Simulation summary

crystal & system & method & remark & 0 K thermochemical threshold energy [eV] \\
\hline
gas-phase dissociative electron attachment e⁻ + SnF4(NHMe2) → SnF3(NHMe2) + F⁻ & - & PBE0-D3(BJ)//ωB97X-D3(BJ) & not checked against measurements & 1.41 \\
gas-phase dissociative ionization e⁻ + ScEtCl2 → ScCl2⁺ + C2H5 + 2 e⁻ & - & CCSD(T)//ωB97X-D3(BJ) & not checked against measurements & 10.16 \\
fragmentation of an isolated Ni(CO)$_3$(OH$_2$) molecule into Ni(CO)$_3$⁻ and H$_2$O upon electron attachment & - & PBE0-D3(BJ)//ωB97X-D3(BJ) & not checked against measurements & -1.01 \\
the gas-phase ion-pair formation e⁻ + AlCl2(NHMe) → AlCl2⁻ + NHMe⁺ (rearranged) + e⁻ & - & r2SCAN-D4//ωB97X-D3(BJ) & not checked against measurements & 8.08 \\
gas-phase dissociative ionization e⁻ + RhCp(C2H4)(CO) → RhCp(C2H4)⁺ + CO + 2 e⁻ & - & B2GP-PLYP-D3(BJ)//ωB97X-D3(BJ) & not checked against measurements & 9.04 \\
MoO(OH) + O⁻ channel of DEA to gaseous MoO$_2$(OH) & - & ωB97M-V//ωB97X-D3(BJ) & not checked against measurements & 4.68 \\
gas-phase dissociative electron attachment e⁻ + GaCl2(NHtBu) → GaCl2⁻ + NHtBu & - & r2SCAN-D4//ωB97X-D3(BJ) & not checked against measurements & 0.27 \\
ion-pair production in the gas phase (e + GeI$_2$ → GeI⁺ + I⁻ + e) & - & ωB97M-V//ωB97X-D3(BJ) & not checked against measurements & 6.83 \\
the gas-phase dissociative electron attachment e⁻ + CuCl(NH2) → Cu(NH2)⁻ + Cl & - & CCSD(T)//ωB97X-D3(BJ) & not checked against measurements & 2.70 \\
gas-phase dissociative electron attachment e⁻ + WCl5(OiPr) → WCl5⁻ + OiPr & - & r2SCAN-D4//ωB97X-D3(BJ) & not checked against measurements & -0.04 \\
the gas-phase dissociative electron attachment e⁻ + GeHMeCl → GeHMe + Cl⁻ & - & ωB97M-V//ωB97X-D3(BJ) & not checked against measurements & -0.52 \\
gas-phase dissociative electron attachment e⁻ + AsCl2(SMe) → AsCl2⁻ + SMe & - & B2GP-PLYP-D3(BJ)//ωB97X-D3(BJ) & not checked against measurements; a ground state's spin is unsure & 0.78 \\
gas-phase dissociative electron attachment e⁻ + nPrNH2 → nPr + NH2⁻ & parent molecule: propylamine & B2GP-PLYP-D3(BJ)//ωB97X-D3(BJ) & not checked against measurements & 2.85 \\
N$_2$⁺ + Ni(CO) + 2e⁻ fragmentation channel of gas-phase Ni(CO)(N$_2$) under electron impact & - & CCSD(T)//ωB97X-D3(BJ) & not checked against measurements; some of this molecule's thresholds have a large triples correction & 16.71 \\
gas-phase dissociative electron attachment e⁻ + Ge(OH)(hfac) → Ge(hfac)⁻ + OH & hfac: hexafluoroacetylacetonato & PBE0-D3(BJ)//ωB97X-D3(BJ) & not checked against measurements; a ground state's spin is unsure & 2.00 \\
dissociative (e,2e) reaction of gas-phase CHFBr leading to neutral CHF and the Br⁺ ion & - & CCSD(T)//ωB97X-D3(BJ) & not checked against measurements & 14.34 \\
gas-phase dissociative ionization e⁻ + TiF4(PMe3) → TiF4⁺ + PMe3 + 2 e⁻ & - & r2SCAN-D4//ωB97X-D3(BJ) & not checked against measurements & 15.02 \\
the gas-phase dissociative ionization e⁻ + MoMeCl2 → MoCl2⁺ + CH3 + 2 e⁻ & - & r2SCAN-D4//ωB97X-D3(BJ) & not checked against measurements & 10.91 \\
gas-phase dissociative ionization e⁻ + Bi(NMe2) → Bi⁺ + NMe2 + 2 e⁻ & - & PBE0-D3(BJ)//ωB97X-D3(BJ) & not checked against measurements; a ground state's spin is unsure; an atom's spin-orbit lowering may be too small & 8.90 \\
gas-phase ion-pair formation e⁻ + GeMe2Br2 → GeMe2Br⁺ + Br⁻ + e⁻ & - & ωB97M-V//ωB97X-D3(BJ) & not checked against measurements & 7.17 \\
the gas-phase dissociative ionization e⁻ + SnMe3(SiH3) → SnMe2(SiH3)⁺ + CH3 + 2 e⁻ & - & r2SCAN-D4//ωB97X-D3(BJ) & not checked against measurements & 9.14 \\
gas-phase dissociative electron attachment e⁻ + tBu → CMe2 + CH3⁻ & parent molecule: tert-butyl radical & B2GP-PLYP-D3(BJ)//ωB97X-D3(BJ) & not checked against measurements; a ground state's spin is unsure & 4.08 \\
dissociative (e,2e) reaction of gas-phase GaH$_2$(AsH$_3$) leading to neutral GaH(AsH$_3$) and the H⁺ ion & - & r2SCAN-D4//ωB97X-D3(BJ) & not checked against measurements & 15.65 \\
fragmentation of an isolated GaBr$_3$(C$_2$H$_4$) molecule into GaBr$_3$⁻ and C$_2$H$_4$ upon electron attachment & - & CCSD(T)//ωB97X-D3(BJ) & not checked against measurements & -1.61 \\
reaction RuI$_2$(CO)$_4$(g) + e⁻ → RuI(CO)$_4$⁻(g) + I(g) & - & PBE0-D3(BJ)//ωB97X-D3(BJ) & not checked against measurements & -0.65 \\
LuO⁺ + Cl + 2e⁻ channel in electron ionization of gaseous LuOCl & - & ωB97M-V//ωB97X-D3(BJ) & not checked against measurements & 11.29 \\
CO⁺ + CoI + 2e⁻ fragmentation channel of gas-phase CoI(CO) under electron impact & - & ωB97M-V//ωB97X-D3(BJ) & not checked against measurements & 15.75 \\
ion-pair production in the gas phase (e + SnH$_3$(NCO) → SnH$_2$(NCO)⁺ + H⁻ + e) & - & r2SCAN-D4//ωB97X-D3(BJ) & not checked against measurements & 10.20 \\
cleavage of the SeH–vinyl bond upon electron attachment to the isolated molecule to give the SeH⁻ anion and C$_2$H$_3$ & - & ωB97M-V//ωB97X-D3(BJ) & not checked against measurements & 0.98 \\
gas-phase dissociative electron attachment e⁻ + acnac → CH3NCCHC(O)CH3 + CH3⁻ & parent molecule: the neutral radical of the 4-methylamino-3-penten-2-onato ligand & PBE0-D3(BJ)//ωB97X-D3(BJ) & not checked against measurements & 1.76 \\
gas-phase dissociative electron attachment e⁻ + In(OMe)2 → In(OMe)⁻ + OCH3 & - & r2SCAN-D4//ωB97X-D3(BJ) & not checked against measurements & 0.91 \\
gas-phase ion-pair formation e⁻ + AlCl2(hfac) → AlCl2⁺ + hfac⁻ + e⁻ & hfac: hexafluoroacetylacetonato & PBE0-D3(BJ)//ωB97X-D3(BJ) & not checked against measurements & 9.71 \\